With rev-vdW-DF2, we obtain for the band of the C-H stretch of CH bonded to two C and two Ru (one mode per cell) at the reacting site before the step C5H5* → C5H4* + H* (earlier: Cp is adsorbed alone) on Ru(0001) (clean) (simulation cell of 1.0 nm²) (remark: not checked against measurements) an I_IR per cell (E ⊥ surface) of 0.3 km/mol.
Calculations on the band of the Si-O stretch of OH bonded to Mo and Si (one mode per cell) at the reacting site after the step O-MoOCl3* + H → O-MoOCl2* + HCl (earlier: MoOCl4 binds at O-H and loses Cl as HCl) on α-cristobalite SiO2(101) with a single-silanol density of 4.9 nm⁻² (simulation cell of 1.6 nm²) with GGA-PBEsol (remark: not checked against measurements; the product may have lower forms; less sure, as it couples to atoms that were held) yield an I_IR per cell (E ⊥ surface) of 25 km/mol.
With GGA-PBEsol, we obtain for the band of the bend of OH bonded to Hf (one mode per cell) at the reacting site before the step O-H* + Si(nPr)Cl3 → O-Si(nPr)Cl2* + HCl on hydroxylated monoclinic HfO2(-111) with terminal and bridging OH densities of 2.3 and 2.3 nm⁻² respectively (simulation cell of 1.3 nm²) (remark: not checked against measurements; rough, from few k-points) an IR intensity per cell summed over both in-plane directions of 74 km/mol.
Calculations on the band of the antisymmetric N-H stretch of weakly hydrogen-bonded NH2 bonded to Hf and Si (one mode per cell) at the reacting site before the step N-HfCl2(NH2)* + NH3 → N-HfCl(NH2)2* + HCl (earlier: HfCl4 binds at N-H and loses Cl as HCl, then NH3 replaces the grafted group's Cl with NH2, releasing HCl) on β-Si3N4(0001) functionalized with NH2 at 6.0/nm² and NH at 6.0/nm² (simulation cell of 1.5 nm²) with r2SCAN+rVV10 (remark: not checked against measurements) yield an I_IR per cell (E ⊥ surface) of 6.8 km/mol.
With rev-vdW-DF2, we obtain for the band of the rock of GeH3 bonded to Ge (4 modes per cell) at the reacting site after the step Ge2H6(g) → GeH3* + GeH3* (at two bonded surface atoms (bare Ge and bare Ge)) on otherwise H-covered Si(110) (1.3 nm² cell) (remark: not checked against measurements; the product may have lower forms) an I_IR per cell (E ⊥ surface) of 2.1 km/mol.
With GGA-PBEsol, we obtain for the band of the C-C stretch of CH bonded to two C and Mo (mixed with the C-C stretch of CH bonded to two C and two Mo; bend of CH bonded to two C and two Mo; one mode per cell) at the reacting site after the step RuCp2 → Ru(C5H5)* + C5H5* on Mo(110) (clean) (simulation cell of 1.1 nm²) (remark: not checked against measurements; the product may have lower forms) an I_IR per cell (E ⊥ surface) of 2.0 km/mol.
With GGA-PBEsol, we obtain for the band of the antisymmetric Si-C stretch of CH3 bonded to Si (mixed with the rock of CH3 bonded to Si; one mode per cell) at the reacting site after the step SiMe3(NMe2) → SiMe3* + NMe2* on Au(111) (clean) (simulation cell of 1.2 nm²) (remark: not checked against measurements; the real surface's full reconstruction is left out; the product may have lower forms) an I_IR per cell (E ⊥ surface) of 0.0 km/mol.